First-principles data

formula & symmetry & case & method & max. principal κL (300 K, BTE, r2SCAN) [W/(m·K)] & mean κ_lat at 300 K with no phonon–isotope scattering (r2SCAN phonon BTE) [W/(m·K)] & Γ_4ph/Γ_total of heat-carrying phonons at 300 K (r2SCAN, BTE) [%] & phonon mean free path at 50% cumulative lattice thermal conductivity at 300 K (BTE, r2SCAN) [nm] & r2SCAN-BTE κl ∥ a at 300 K [W/(m·K)] & lattice contribution to the thermal conductivity along b at 300 K (Boltzmann transport, r2SCAN meta-GGA) [W/(m·K)] \\
\hline
ordered CsGe0.5Si0.5 & I-4c2 & temperature: 300 & DFT (r2SCAN) & 0.32 & 0.31 & 11.0 & 15.9 & 0.32 & 0.32 \\